Simulation summary

## beta-LiAl (space group Fd-3m), at 5 GPa
LDA results
cell volume per atom: 14 Å³ per atom

## I₂PRb₅ (space group P4/mmm, #123)
PBE0@PBE results
computed energy band gap: 1.8 eV

## tantalum phosphide (TaP) (space group P6̄m2, #187)
LDA results
cell volume per atom: 15 Å³ per atom

## SnGeO4 (space group P-421m)
SevenNet-0 (machine-learned potential) results
ΔHf: -1.6 eV/atom

## TlLi3H8N4 (space group I-4)
GGA-PBEsol results
hole effective mass (harmonic mean over directions): 2.756 m₀

## SiTe3S (space group Cm), on the lattice of GeTe3S
rev-vdW-DF2 results
mean NN distance: 2.552 Å
mean first-shell distance at the Si site: 2.845 Å

## tetragonal CsAuCl3 perovskite (space group I4/mmm), +1.6% uniaxial strain along [001]
GGA-PBE results
E_strain: 0.541 meV/atom
longitudinal stress in uniaxial tension (+) or compression (−): 0.324 GPa

## MgPb₂Se₂Te (space group Imm2, #44)
PW91 results
remark: doubtful
conduction-band effective mass: 0.26 m₀